According to r2SCAN+rVV10, the (01-18) surface of SiBCP (R3m) (remark: may be polar) has a surface energy of 2.42 J/m2. At the an optimally tuned hybrid with spin-orbit coupling level, zinc tungsten oxide (ZnWO$_4$) (No. 13) shows a calculated band gap of 4.82 eV. At the r2SCAN meta-GGA level, the (111) surface plane of VNi$_{20}$Sn$_2$B$_6$ (vanadium nickel tin boride) (No. 225) (remark: on (111), next to Ni) shows a barrier to splitting gaseous H2O in r2SCAN of 0.42 eV, a barrier to splitting adsorbed H2O in r2SCAN of 1.07 eV, a transition-state energy for splitting H2O in r2SCAN of 0.42 eV and an energy of H2O's fragments side by side in r2SCAN of -0.70 eV. At the HSE06 hybrid DFT level, Ba16Sr7CuU8O48 (P-1) shows a net moment of 0.01 μB/atom. According to DD-r2SCANH with spin-orbit coupling, Li2SrCaAl6N8 (P42/m) has a calculated band gap of 4.97 eV. According to r2SCAN meta-GGA, the (210) surface plane of D03 Fe$_3$Co has a work function of 4.24 eV. At the r2SCAN meta-GGA level, the (001) surface of Ti3Ru6AlSi2 (Fddd) shows a surface energy of 2.61 J/m2. At the r2SCAN+rVV10 level, Cs2Cu2TiSnO6 (P21/m) shows a volume of 18.8 Å³/atom.